{"compound": "La1 O2(010)", "space_group": "Immm, No. 71", "system": "13.2-Å-thick slab", "method": "HSE12+SOC", "remark": "doubtful: it includes the strain energy of another functional's geometry", "surface energy [J/m²]": 0.57}
{"compound": "Ge1 Pd5 Ru1 Si2(110)", "space_group": "Amm2, No. 38", "system": "5.2-Å-thick slab", "method": "r²SCAN", "surface energy [J/m²]": 1.59}
{"compound": "MnP-type NiGe(001)", "system": "5.7-Å-thick slab", "method": "PET-OMAD-S (machine-learned potential)", "surface energy [J/m²]": 1.44}
{"compound": "Nb5 Ta2(0001)", "space_group": "R-3m, No. 166", "system": "19.9-Å-thick slab", "method": "MACE-MPA-0 (machine-learned potential)", "surface energy [J/m²]": 2.78}
{"compound": "B1 Ga4 P4 Sb1(11-20)", "space_group": "R3m, No. 160", "system": "5.7-Å-thick slab", "method": "MACE-MPA-0 (machine-learned potential)", "surface energy [J/m²]": 0.37}
{"compound": "Ca3 N2(11-20)", "space_group": "P-3m1, No. 164", "system": "9.6-Å-thick slab", "method": "r²SCAN", "surface energy [J/m²]": 1.06}
{"compound": "S3 V2(11-20)", "space_group": "R-3c, No. 167", "system": "5.6-Å-thick slab", "method": "HSE", "remark": "doubtful: it includes the strain energy of another functional's geometry", "surface energy [J/m²]": 0.66}
{"compound": "Y2PdGa2", "space_group": "C2/m", "system": "(010) surface, 4.3 Å film", "method": "HSE", "remark": "doubtful: it includes the strain energy of another functional's geometry", "surface energy [J/m²]": 1.41}
{"compound": "Ba1 Mg3(110)", "space_group": "Fm-3m, No. 225", "system": "22.0-Å-thick slab", "method": "PET-MAD-S 1.6 (machine-learned potential)", "surface energy [J/m²]": 0.46}
{"compound": "As2 B1 Rb3(110)", "space_group": "C2/c, No. 15", "system": "13.0-Å-thick slab", "method": "r2SCAN+D4+SOC", "remark": "doubtful: it includes the strain energy of another functional's geometry", "surface energy [J/m²]": 0.26}
{"compound": "Ni1 Ru1 Sc2(110)", "space_group": "Fm-3m, No. 225", "system": "4.4-Å-thick slab", "method": "r²SCAN", "surface energy [J/m²]": 1.71}
{"compound": "As1 La1 Pt1(110)", "space_group": "I41md, No. 109", "system": "5.9-Å-thick slab", "method": "r²SCAN", "surface energy [J/m²]": 0.95}
{"compound": "Ru4Ni", "space_group": "Immm", "system": "(001) surface, 19.6 Å film", "method": "HISS", "remark": "doubtful: it includes the strain energy of another functional's geometry", "surface energy [J/m²]": 2.81}
{"compound": "BaCuSi", "space_group": "P4/nmm", "system": "(100) surface, 10.4 Å film", "method": "HSE12+SOC", "remark": "doubtful: it includes the strain energy of another functional's geometry", "surface energy [J/m²]": 0.68}
{"compound": "MgAg3Ga3", "space_group": "R-3", "system": "(10-11) surface, 12.2 Å film", "method": "r²SCAN", "surface energy [J/m²]": 0.84}
{"compound": "Co1 Pt3(110)", "space_group": "Pmmm, No. 47", "system": "6.6-Å-thick slab", "method": "LDA", "remark": "doubtful: it includes the strain energy of another functional's geometry", "surface energy [J/m²]": 2.15}
{"compound": "Nb5 V1(110)", "space_group": "C2/m, No. 12", "system": "9.2-Å-thick slab", "method": "r²SCAN", "surface energy [J/m²]": 2.48}
{"compound": "TiCu3Al2", "space_group": "P63/mmc", "system": "(10-10) surface, 7.1 Å film", "method": "r2SCAN+rVV10", "surface energy [J/m²]": 2.19}
{"compound": "Ca1 Cu1 O2(001)", "space_group": "Cmcm, No. 63", "system": "5.7-Å-thick slab", "method": "HSE", "remark": "doubtful: it includes the strain energy of another functional's geometry", "surface energy [J/m²]": 1.08}
{"compound": "O2 Sn1(001)", "space_group": "Fd-3m, No. 227", "system": "9.0-Å-thick slab", "method": "GGA-PBEsol", "surface energy [J/m²]": 0.95}
{"compound": "Mg2 O8 Si3(110)", "space_group": "C2/m, No. 12", "system": "14.2-Å-thick slab", "method": "GGA-PBEsol", "surface energy [J/m²]": 1.40}
{"compound": "Au2 Ga1 Te3(010)", "space_group": "Cc, No. 9", "system": "13.1-Å-thick slab", "method": "r2SCAN+SOC", "remark": "doubtful: it includes the strain energy of another functional's geometry", "surface energy [J/m²]": 0.31}
{"compound": "Ag5 Sc1 Y4(110)", "space_group": "P4/mmm, No. 123", "system": "9.9-Å-thick slab", "method": "HSE", "remark": "doubtful: it includes the strain energy of another functional's geometry", "surface energy [J/m²]": 1.08}
{"compound": "Ge1 Mn3(10-11)", "space_group": "P63/mmc, No. 194", "system": "9.0-Å-thick slab", "method": "HISS", "remark": "doubtful: it includes the strain energy of another functional's geometry", "surface energy [J/m²]": 1.51}